First-principles data

Al6P2AsSb3 (Pmm2, no. 25), Ru on the Al site (Ru_Al) (site 5 of 6), 1/24 substitution
functional: PBE
remark: doubtful: it includes the strain energy of another functional's geometry
substitution energy: 2.3 eV